a Si dangling bond (backed by three O) near the interface of SiO2 on Si(001) (model 3), 3.6 Å into the amorphous SiO2 from interface 2, total charge 0, reaction: Si• + H2 → Si-H + H
functional: r²SCAN
remark: one path at one site in one model; the same calculation in HSE06 missed its lab check
forward energy barrier: 0.46 eV
reverse reaction barrier: 0.07 eV
energy of the final state relative to the initial state: 0.39 eV

an O vacancy near the interface of amorphous SiO2 on amorphous InGaZnO4, 0.8 Å into the amorphous InGaZnO4 from interface 1, total charge 0, reaction: among the atoms of the O vacancy + H2, a step that breaks Ga-H, In-O, In-O, In-Si and O-H and forms Ga-H, In-O, In-O and Si-H
functional: RPBE
remark: one path at one site in one model; a more direct path may be much lower; not checked against measurements
forward energy barrier: 1.14 eV
reverse reaction barrier: 1.24 eV